DFT results

W3Al4Ge2 [C2] was studied in DFT (r2SCAN), where its smallest aluminum–aluminum separation d_min equals 2.60 Å, its W–Ge nearest-neighbor distance equals 2.61 Å and its Al–Ge nearest-neighbor distance equals 2.62 Å.

Within DFT (r2SCAN), YScPt2Sb2 [Pm] is found to have a Sc–Pt nearest-neighbor distance of 2.71 Å, a Pt–Sb nearest-neighbor distance of 2.72 Å and an Y–Pt nearest-neighbor distance of 2.81 Å.

Within DFT (r2SCAN), BaPt2Si2 [C2/m] is found to have a Pt–Si nearest-neighbor distance of 2.41 Å and a Ba–Si nearest-neighbor distance of 3.37 Å.

W4Cr2Al3C3 [C2/c] was studied in DFT (r2SCAN), where its Cr–C nearest-neighbor distance equals 2.08 Å, its W–C nearest-neighbor distance equals 2.08 Å and its Cr–Al nearest-neighbor distance equals 2.72 Å.

rhombohedral K2Sn2O3 was studied in DFT (r2SCAN), where its Sn–O nearest-neighbor distance equals 2.04 Å and its K–O nearest-neighbor distance equals 2.94 Å.

CaLa14Mg [P4/mmm] was studied in DFT (r2SCAN), where its smallest lanthanum–lanthanum separation d_min equals 3.67 Å, its Ca–La nearest-neighbor distance equals 3.75 Å and its La–Mg nearest-neighbor distance equals 3.75 Å.

Within r²SCAN+U, Cs3Li2CeBr8 [P-3m1] is found to have a Li–Br nearest-neighbor distance of 2.34 Å, a Ce–Br nearest-neighbor distance of 2.89 Å and a Cs–Br nearest-neighbor distance of 3.38 Å.

Within r²SCAN+rVV10, Ca3SnI2 [Immm] is found to have a Ca–Sn nearest-neighbor distance of 3.05 Å and a Ca–I nearest-neighbor distance of 3.19 Å.